- ZnMn$_4$Se$_2$Te$_3$ (space group I$\bar{4}$m2): MACE-MPA-0 (machine-learned potential) lowest optical phonon frequency at Γ (imaginary shown as negative) 36.26 1/cm
- In4Ga2Se5S (space group P3m1): PET-MAD-S 1.6+D3(BJ) (machine-learned potential) lowest optical phonon frequency at Γ (imaginary shown as negative) 15.64 1/cm
- TiMnSe8 (space group P422): MACE-MPA-0 (machine-learned potential) lowest optical phonon frequency at Γ (imaginary shown as negative) 34.04 1/cm
- FeCo$_3$Pd (space group P2$_1$/m): GGA-PBEsol lowest optical phonon frequency at Γ (imaginary shown as negative) 127.7 1/cm
- C$_2$N$_2$Te$_4$ (space group P2$_1$/c): rVV10 lowest optical phonon frequency at Γ (imaginary shown as negative) 17.24 1/cm
- C5H8NO3PS (space group P21/c), at 3 GPa: rVV10 lowest optical phonon frequency at Γ (imaginary shown as negative) 62.58 1/cm
- RbCoO$_6$Br (space group P312): GGA-PBEsol lowest optical phonon frequency at Γ (imaginary shown as negative) 67.70 1/cm
- Mg$_2$CuAs$_2$O$_8$ (space group P$\bar{1}$): PET-OMat-S (machine-learned potential) lowest optical phonon frequency at Γ (imaginary shown as negative) 110.4 1/cm
- HfWTi$_2$Si$_4$ (space group Pmm2): r²SCAN lowest optical phonon frequency at Γ (imaginary shown as negative) 41.84 1/cm
- Zn$_6$NSbBi$_2$ (space group Fm$\bar{3}$m): PET-OMat-S (machine-learned potential) lowest optical phonon frequency at Γ (imaginary shown as negative) -83.63 1/cm
- Ba3GeO5 (space group P-43m): rigid-ion Morse (force field) lowest optical phonon frequency at Γ (imaginary shown as negative) 45.62 1/cm
- YbMn$_2$Pb$_2$ (space group I4/mmm): MACE-MPA-0 (machine-learned potential) (remark: not the ground state) lowest optical phonon frequency at Γ (imaginary shown as negative) 39.06 1/cm
- In2Al5As4Bi3 (space group R3m): PET-OMat-S (machine-learned potential) lowest optical phonon frequency at Γ (imaginary shown as negative) 18.08 1/cm
- BaLa$_2$Fe (space group R$\bar{3}$m): GGA-PBEsol lowest optical phonon frequency at Γ (imaginary shown as negative) -80.19 1/cm
- Hf$_2$Cu$_2$GaSiAs$_2$ (space group P$\bar{4}$m2): HSE lowest optical phonon frequency at Γ (imaginary shown as negative) 79.25 1/cm
- HfOS (space group P2$_1$3), +3% [001] uniaxial strain: GGA-PBEsol lowest optical phonon frequency at Γ (imaginary shown as negative) 99.55 1/cm, direction-averaged optical dielectric constant 7.327, polarization-averaged long-wavelength refractive index 2.707
- CuGa$_2$PS$_2$ (space group I$\bar{4}$m2): PET-MAD-S 1.6 (machine-learned potential) lowest optical phonon frequency at Γ (imaginary shown as negative) 76.75 1/cm
- Mg$_3$Cu$_4$Ga (space group I4/mmm): PET-OMat-S (machine-learned potential) lowest optical phonon frequency at Γ (imaginary shown as negative) 55.34 1/cm
- ordered CdSe$_{0.125}$Te$_{0.875}$ (space group Pmm2): PET-OMat-S+D3(BJ) (machine-learned potential) lowest optical phonon frequency at Γ (imaginary shown as negative) 20.37 1/cm
- Al$_3$B$_2$As$_4$Sb (space group Cm): PET-MAD-S 1.6 (machine-learned potential) lowest optical phonon frequency at Γ (imaginary shown as negative) 81.05 1/cm
- Sr$_2$RuAlO$_6$ (space group Fm$\bar{3}$m): MACE-MPA-0 (machine-learned potential) (remark: not the ground state) lowest optical phonon frequency at Γ (imaginary shown as negative) -32.67 1/cm
- Y$_2$AsBi (space group P4/mmm): SevenNet-0 (machine-learned potential) lowest optical phonon frequency at Γ (imaginary shown as negative) 42.96 1/cm
- Sr₂HfBiO₆ (space group R3, No. 146): SevenNet-l3i5 (machine-learned potential) lowest optical phonon frequency at Γ (imaginary shown as negative) 70.49 1/cm
- Ti$_2$Co$_4$Al$_3$ (space group P$\bar{3}$m1): GGA-PBEsol lowest optical phonon frequency at Γ (imaginary shown as negative) 93.67 1/cm